{"formula": "Ba₃Mn₃Zn₃Se₈S", "sg": "C2/m", "case": "close pair", "xc": "LDA", "remark": "not the ground state; doubtful: it includes the strain energy of another functional's geometry", "defect–defect interaction energy (negative if attractive) [eV]": -0.005}
{"formula": "Cu₂As₂ClF₉", "sg": "P1", "case": "far pair", "xc": "TM", "remark": "not the ground state; doubtful: it includes the strain energy of another functional's geometry", "defect–defect interaction energy (negative if attractive) [eV]": -0.498}
{"formula": "Sc₄InGaON₅", "sg": "P1", "case": "close pair", "xc": "r2SCAN", "defect–defect interaction energy (negative if attractive) [eV]": 0.442}
{"formula": "Hf₁₅Te₁₀Br₂", "sg": "Cm", "case": "middle pair", "xc": "PBEsol", "remark": "doubtful", "defect–defect interaction energy (negative if attractive) [eV]": -0.016}
{"formula": "Au₁₆Al₇Ge", "sg": "Fmmm", "case": "close pair", "xc": "r2SCAN+D3(BJ)", "remark": "doubtful: the cells may differ in a second way, such as a distortion that only some of them made, so their differences needn't come from the stated change", "defect–defect interaction energy (negative if attractive) [eV]": -0.148}
{"formula": "Li₅PbNb₂O₈", "sg": "P2", "case": "far pair", "xc": "HSE06", "remark": "doubtful: it includes the strain energy of another functional's geometry", "defect–defect interaction energy (negative if attractive) [eV]": -0.482}
{"formula": "Ti₈FeCo₇", "sg": "I4/mmm", "case": "close pair", "xc": "r2SCAN+rVV10", "remark": "doubtful: it includes the strain energy of another functional's geometry", "defect–defect interaction energy (negative if attractive) [eV]": 0.014}
{"formula": "ordered Li₂MnBr₃.₅Cl₀.₅", "sg": "P1", "case": "close pair", "xc": "PET-OMat-S (machine-learned potential)", "defect–defect interaction energy (negative if attractive) [eV]": 0.007}
{"formula": "Mg₇CuPb₄", "sg": "Imm2", "case": "close pair", "xc": "HSE06", "remark": "doubtful: it includes the strain energy of another functional's geometry", "defect–defect interaction energy (negative if attractive) [eV]": 0.037}
{"formula": "In₂Al₉GeAs₂Sb₁₀", "sg": "Pm", "case": "close pair", "xc": "r2SCAN+D3(BJ)", "remark": "doubtful: the cell, or its vacuum, may be too small for this result", "defect–defect interaction energy (negative if attractive) [eV]": -0.075}
{"formula": "Mg4Ag4Zn7Ga", "sg": "C2", "case": "far pair", "xc": "HISS", "remark": "doubtful: it includes the strain energy of another functional's geometry", "defect–defect interaction energy (negative if attractive) [eV]": 0.046}
{"formula": "Zr₇TaHg₈", "sg": "C2/m", "case": "far pair", "xc": "PBEsol", "remark": "doubtful: the cell, or its vacuum, may be too small for this result", "defect–defect interaction energy (negative if attractive) [eV]": -0.035}